DFT results

Within PBEsol on HSE06 geometries, Ni on Hf's site in HfSiO4 (I41/amd) (charge -2, spin 1, about C2v symmetry, nucleus: Ni with 6 O at 2.07 to 2.20 Å, part of the defect and with the most spin) (remark: transition-metal guests' couplings missed their lab check; the orbital term is left out, and may be large) is found to have a dipolar hyperfine parameter T for ⁶¹Ni (A_∥ = A_iso + 2T) of 5.21 MHz.